Computed values

compound  space group  theory  plasma frequency along the a axis [eV]  c-axis plasma frequency [eV]
HfCuSn  P63mc  DFT (r2SCAN)  2.3  4.6